Computed values

Crystal, Space group, System, Theory, "ωE (stiffest axis, all other atoms clamped) [1/cm]", Single-atom vibrational frequency along the axis of intermediate stiffness with all other atoms frozen [1/cm], "ν̃_E (softest axis, all other atoms fixed) [1/cm]"
HfO2, Pca21, "C on O's site next to Sc on Hf's site, charge +2, at a 3-fold site of O, C1 symmetry, atom: the defect's C, with 2 O, 1 Sc and 1 Hf as neighbours", DFT (r2SCAN), 920, 722, 540
cubic yttrium oxide, -, "complex of fluorine incorporated on the oxygen sublattice and silicon incorporated on the yttrium sublattice, charge 0, C1 symmetry, atom: the defect's Si, with 3 O and 3 Y as neighbours", DFT (r2SCAN), 545, 524, 462